| Formula | Space group | Case | Theory | Result | expt. |
|---|---|---|---|---|---|
| PbSnBeMgAs4 | C2 | atomic ordering with C2 symmetry | DFT (PBEsol) | energy of formation -0.1 eV/atom | - |
| SrB6 | Pm-3m | - | DFT (r2SCAN) | volume 11 Å³/atom | - |
| Mg2Cd3AgCu2 | C222 | - | vdW-DF-C09 | computed band gap 0.0 eV | - |
| rutile VO2 | P42/mnm | -2.25% uniaxial strain along [110] | DFT (r2SCAN) | computed band gap 0.0 eV | unstrained VO2 (phase not stated): band gap 0.61 eV (semiconducting phase, from analysis of transport data, electrical measurements) |